Computed values

HSE06 predicts that a neutral As vacancy defect (site 3 of 3) in Cu$_{3}$AgLa$_{2}$As$_{4}$ (P$\bar{4}$m2) (30-atom cell) has a DOS near E$_{F}$ (about ±0.4 eV) of 0.209 states/eV per atom.
HISS predicts that the neutral Y self-interstitial in Y$_{2}$TeSe (P6$_{3}$/mmc) (32-atom cell) has a DOS near E$_{F}$ (about ±0.4 eV) of 0.440 states/eV per atom.
SG4 predicts that Rh$_{5}$ZrP (P4/mmm) has a DOS near E$_{F}$ (about ±0.4 eV) of 0.718 states/eV per atom.
r2SCAN predicts that NbWS2Se2 (P3m1) has a DOS near E$_{F}$ (about ±0.4 eV) of 0.365 states/eV per atom.
OFR2 predicts that an O-for-F substitution (site 1 of 4) in Au$_{3}$F$_{8}$ (P2$_{1}$/c) (6.25% O) has a DOS near E$_{F}$ (about ±0.4 eV) of 0.265 states/eV per atom.
OFR2 predicts that a neutral Mg vacancy (site 3 of 3) in Mg3PdCu (Cmcm) (30-atom cell) has a DOS near E$_{F}$ (about ±0.4 eV) of 0.356 states/eV per atom.
LDA gives 1T-VS2 (P-3m1) a DOS near E$_{F}$ (about ±0.4 eV) of 0.679 states/eV per atom and a largest atomic spin magnetic moment of 0.000 Bohr magnetons.
r2SCAN gives Cr substituting for Fe (site 1 of 3) in Fe6Pt3PdNi2 (P4/mmm) (16.7% Cr) a DOS near E$_{F}$ (about ±0.4 eV) of 0.744 states/eV per atom, a spin polarisation near the Fermi level of -34.71 %, a total spin magnetic moment of the cell of 21.13 Bohr magnetons and a largest atomic spin magnetic moment of 3.273 Bohr magnetons.
r2SCAN predicts that Ba substituting for Ca in CaTi2O4 (Cmcm) (16.7% Ba) has a DOS near E$_{F}$ (about ±0.4 eV) of 0.405 states/eV per atom.
r2SCAN gives Ga$_{12}$ZrSc$_{3}$ (P4/mmm) a DOS near E$_{F}$ (about ±0.4 eV) of 0.341 states/eV per atom.
PBEsol gives an Al-for-Ni substitution in L12 FeNi$_{3}$ (Pm$\bar{3}$m) (1 in 24) a DOS near E$_{F}$ (about ±0.4 eV) of 0.919 states/eV per atom, a spin polarisation near the Fermi level of -60.89 % and a largest atomic spin magnetic moment of 2.873 Bohr magnetons.
rev-vdW-DF2 predicts that an In-for-Ga substitution in GaRh$_{7}$ (Fm$\bar{3}$m) (1 in 4) has a DOS near E$_{F}$ (about ±0.4 eV) of 1.069 states/eV per atom.